{"compound": "amorphous SiO2 with 4.1 OH per nm²", "system": "reaction O-H* + SiH(NMe2)3 → O-Si(NMe2)3* + H2 (first ligand exchange), 1.45 nm² cell", "method": "r2SCAN+rVV10", "remark": "one patch of a glass that a learned potential made", "post-reaction HOMO level of the slab relative to E_vac (any gaseous by-product removed) [eV]": -5.28, "energy of the slab's lowest unoccupied state relative to the vacuum level after reaction and removal of any gas-phase product [eV]": -1.39, "outward dipole moment change Δμ per cell after the reaction step, relative to the surface before it, excluding any gas-phase product [e Å]": 0.42}